* K₂O₆SbTa (P23): DFT (r2SCAN) lattice thermal conductivity along a at 300 K by the Boltzmann equation in r2SCAN 1.38 W/(m K), lattice thermal conductivity along b at 300 K by the Boltzmann equation in r2SCAN 1.38 W/(m K), lattice thermal conductivity along c at 300 K by the Boltzmann equation in r2SCAN 1.38 W/(m K), free path beyond which half of the heat is carried at 300 K by the Boltzmann equation in r2SCAN 15.8 nm, mean lattice thermal conductivity with one isotope of each element at 300 K by the Boltzmann equation in r2SCAN 1.38 W/(m K), share of the heat-carrying phonons' scattering that is by four-phonon collisions at 300 K by the Boltzmann equation in r2SCAN 9.8 %
* AlAsO₈Ti₂ (I4̄2d), (112) surface plane: DFT (r2SCAN) surface energy 0.9 J/m²
* CuHfSi₂ (P4/nmm): DFT-PBEsol shear modulus 94 GPa, Young's modulus 233 GPa
* CoMnZn₂ (Immm): DFT (r2SCAN) formation energy -0.1 eV per atom